DFT results

TM predicts that Zr2GaN(11-20) surface (R3m) (9.7 Å film) (remark: doubtful: it includes the strain energy of another functional's geometry) has a surface energy of 2.08 J/m². r²SCAN predicts that Ti3MoRu2 (P4/mmm) has a lattice constant a of 3.079 Å and a lattice constant c of 9.393 Å. r²SCAN+D3(BJ) gives ScAgF4(110) surface (P21/c) (9.7 Å film) (remark: doubtful: it includes the strain energy of another functional's geometry) a surface energy of 0.62 J/m². r²SCAN gives Tl3Cd2I7(010) surface (Pbam) (22.1 Å film) (remark: doubtful: it includes the strain energy of another functional's geometry) a surface energy of 0.10 J/m². PBEsol predicts that a neutral zirconium self-interstitial in ordered Hf0.5Zr0.5Pd2In (P-6m2) (32-atom cell) has a density of states within about 0.4 eV of the Fermi level of 0.554 states/eV per atom. MACE-MPA-0 (machine-learned potential) predicts that NbTa5W3 (Imm2) has a shear modulus (Hill average) of 72.75 GPa, a Young's modulus (Hill average) of 199.1 GPa, a highest zone-centre vibration of the computed cell of 206.4 cm⁻¹, an energy of mixing from NbW8 and NbTa8 in the I4/mmm structure of -62.15 meV/atom, a Poisson's ratio (Hill average) of 0.368 and a longitudinal speed of sound in a polycrystal of 4.619 km/s. HSE06 predicts that a neutral cadmium antisite on the mercury site in Cd5HgS3Se3 (P3m1) (48-atom cell) has a mean outward shift of the defect site's first shell of neighbours of -0.012 Å and a largest shift of a host atom of 0.013 Å. r²SCAN gives selenium substituting for tellurium (next to 3 Ag and 3 Sb) in Ag4GeSb3Te8 (R-3m) (1 in 16) a density of states within about 0.4 eV of the Fermi level of 0.258 states/eV per atom. EAM (force field) gives CoNi3Cu4 (R3m) a bulk modulus of 141 GPa. HSE06 predicts that Cs2OsCl5Br(100) surface (I4mm) (3.6 Å film) has an electron affinity of 4.40 eV. PBEsol predicts that Ru substituting for Rh in RhCo3Al4 (P4/mmm) (1 in 4) has a substitution energy of 0.71 eV. PET-OMat-S (machine-learned potential) predicts that the (110) surface of Mg2Pd3Zn (P4/mmm) (8.4 Å film) has a surface energy of 1.08 J/m².